Calculated properties

| Compound | Symmetry | Theory | Remark | Result |
|---|---|---|---|---|
| Zr6In2N | Fm-3m | PET-OMAD-S (machine-learned potential) | - | volume 19.5 Å³/atom |
| CuAg3In | Cm | DFT-PBEsol | - | density of states within about 0.4 eV of the Fermi level 0.285 states/eV per atom; highest zone-centre vibration of the computed cell 168.3 cm⁻¹; energy of mixing from Ag4In and Cu4In in the I4/m structure 43.35 meV/atom |
| Hf3Zn | P4/mmm | LAK | - | formation energy -0.10 eV/atom |
| ZrPdSn | F-43m | DFT-r2SCAN | without LO-TO splitting | highest zone-center phonon 196 cm-1 |